{"compound": "cubic At6Cs2InNa", "space_group": "Fm-3m", "method": "r2SCAN+rVV10", "⟨q_Bader⟩(Cs) [e]": 0.85, "⟨q_Bader⟩(Na) [e]": 0.84, "⟨q_Bader⟩(In) [e]": 1.08, "⟨q_Bader⟩(At) [e]": -0.60}
{"compound": "rhombohedral LiNPaSe", "space_group": "R-3m", "method": "DFT-r2SCAN", "⟨q_Bader⟩(Li) [e]": 0.87, "⟨q_Bader⟩(Pa) [e]": 2.27, "⟨q_Bader⟩(N) [e]": -1.66, "⟨q_Bader⟩(Se) [e]": -1.48}
{"compound": "triclinic C30H32N4O2S2", "space_group": "P-1", "method": "r2SCAN+rVV10", "⟨q_Bader⟩(C) [e]": 0.17, "⟨q_Bader⟩(H) [e]": 0.08, "⟨q_Bader⟩(O) [e]": -1.16, "⟨q_Bader⟩(N) [e]": -1.32, "⟨q_Bader⟩(S) [e]": -0.02}
{"compound": "orthorhombic Nb14SbSn", "space_group": "Cmmm", "method": "DFT-r2SCAN", "⟨q_Bader⟩(Nb) [e]": 0.13, "⟨q_Bader⟩(Sn) [e]": -0.83, "⟨q_Bader⟩(Sb) [e]": -1.03}
{"compound": "triclinic barium pyroarsenate (Ba2As2O7)", "space_group": "P-1", "method": "DFT-r2SCAN", "⟨q_Bader⟩(Ba) [e]": 1.68, "⟨q_Bader⟩(As) [e]": 2.77, "⟨q_Bader⟩(O) [e]": -1.27}
{"compound": "monoclinic Cl2Cs2F4Ti", "space_group": "C2/m", "method": "r2SCAN+rVV10", "⟨q_Bader⟩(Cs) [e]": 0.91, "⟨q_Bader⟩(Ti) [e]": 2.41, "⟨q_Bader⟩(Cl) [e]": -0.67, "⟨q_Bader⟩(F) [e]": -0.72}
{"compound": "monoclinic O9V2Zn4", "space_group": "P2_1", "method": "DFT-r2SCAN", "⟨q_Bader⟩(Zn) [e]": 1.39, "⟨q_Bader⟩(V) [e]": 2.28, "⟨q_Bader⟩(O) [e]": -1.13}
{"compound": "orthorhombic Au2Nb2Rh", "space_group": "Immm", "method": "DFT-r2SCAN", "⟨q_Bader⟩(Nb) [e]": 1.09, "⟨q_Bader⟩(Rh) [e]": -0.92, "⟨q_Bader⟩(Au) [e]": -0.63}
{"compound": "Ba7Mn(BO3)6", "space_group": "R-3", "method": "r2SCAN+U", "⟨q_Bader⟩(Ba) [e]": 1.63, "⟨q_Bader⟩(Mn) [e]": 2.06, "⟨q_Bader⟩(B) [e]": 2.39, "⟨q_Bader⟩(O) [e]": -1.54}
{"compound": "tetragonal Fe5Zn4", "space_group": "I4/mmm", "method": "DFT-r2SCAN", "⟨q_Bader⟩(Fe) [e]": 0.06, "⟨q_Bader⟩(Zn) [e]": -0.08}
{"compound": "orthorhombic Nb14TiZr", "space_group": "Cmmm", "method": "DFT-r2SCAN", "⟨q_Bader⟩(Zr) [e]": 0.76, "⟨q_Bader⟩(Ti) [e]": 0.89, "⟨q_Bader⟩(Nb) [e]": -0.12}
{"compound": "tetragonal Ge2Ni9W", "space_group": "P4/mmm", "method": "DFT-r2SCAN", "⟨q_Bader⟩(W) [e]": 0.84, "⟨q_Bader⟩(Ni) [e]": -0.13, "⟨q_Bader⟩(Ge) [e]": 0.15}
{"compound": "rhombohedral Ag3Na2Zn", "space_group": "R-3m", "method": "DFT-r2SCAN", "⟨q_Bader⟩(Na) [e]": 0.79, "⟨q_Bader⟩(Ag) [e]": -0.51, "⟨q_Bader⟩(Zn) [e]": -0.05}
{"compound": "monoclinic FeO7P2", "space_group": "Cc", "method": "r2SCAN+U", "⟨q_Bader⟩(Fe) [e]": 2.06, "⟨q_Bader⟩(P) [e]": 3.89, "⟨q_Bader⟩(O) [e]": -1.41}
{"compound": "PuTa2O7", "space_group": "C2/m", "method": "r2SCAN+U", "⟨q_Bader⟩(Pu) [e]": 2.57, "⟨q_Bader⟩(Ta) [e]": 3.04, "⟨q_Bader⟩(O) [e]": -1.24}
{"compound": "Sr4GeSe5", "space_group": "I4", "method": "r2SCAN+rVV10", "⟨q_Bader⟩(Sr) [e]": 1.50, "⟨q_Bader⟩(Ge) [e]": 0.75, "⟨q_Bader⟩(Se) [e]": -1.35}
{"compound": "hexagonal CoGa3Nb2", "space_group": "P6_3/mmc", "method": "DFT-r2SCAN", "⟨q_Bader⟩(Nb) [e]": 0.75, "⟨q_Bader⟩(Co) [e]": -0.55, "⟨q_Bader⟩(Ga) [e]": -0.32}
{"compound": "BiSc6Se5", "space_group": "C2/m", "method": "DFT-r2SCAN", "⟨q_Bader⟩(Bi) [e]": -1.56, "⟨q_Bader⟩(Sc) [e]": 1.57, "⟨q_Bader⟩(Se) [e]": -1.58}
{"compound": "C15H16Cl2N2Pd", "space_group": "P-1", "method": "r2SCAN+rVV10", "⟨q_Bader⟩(N) [e]": -1.15, "⟨q_Bader⟩(H) [e]": 0.09, "⟨q_Bader⟩(Pd) [e]": 0.71, "⟨q_Bader⟩(C) [e]": 0.09, "⟨q_Bader⟩(Cl) [e]": -0.58}
{"compound": "Sr2Au2Ge", "space_group": "C2/m", "method": "DFT-r2SCAN", "⟨q_Bader⟩(Sr) [e]": 1.42, "⟨q_Bader⟩(Au) [e]": -1.12, "⟨q_Bader⟩(Ge) [e]": -0.59}
{"compound": "monoclinic Br4CsRb2Tl", "space_group": "P2/m", "method": "r2SCAN+rVV10", "⟨q_Bader⟩(Cs) [e]": 0.82, "⟨q_Bader⟩(Rb) [e]": 0.84, "⟨q_Bader⟩(Tl) [e]": 0.68, "⟨q_Bader⟩(Br) [e]": -0.80}
{"compound": "C8H16N2O6S", "space_group": "C2/c", "method": "r2SCAN+rVV10", "⟨q_Bader⟩(C) [e]": 0.46, "⟨q_Bader⟩(H) [e]": 0.38, "⟨q_Bader⟩(O) [e]": -1.28, "⟨q_Bader⟩(N) [e]": -1.19, "⟨q_Bader⟩(S) [e]": 0.31}
{"compound": "orthorhombic Cu2MnSe4Si", "space_group": "Pmn2_1", "method": "DFT-r2SCAN", "⟨q_Bader⟩(Cu) [e]": 0.42, "⟨q_Bader⟩(Mn) [e]": 1.13, "⟨q_Bader⟩(Si) [e]": 2.11, "⟨q_Bader⟩(Se) [e]": -1.02}
{"compound": "tetragonal Nb4RuTa3", "space_group": "P4/mmm", "method": "DFT-r2SCAN", "⟨q_Bader⟩(Ta) [e]": -0.06, "⟨q_Bader⟩(Nb) [e]": 0.35, "⟨q_Bader⟩(Ru) [e]": -1.21}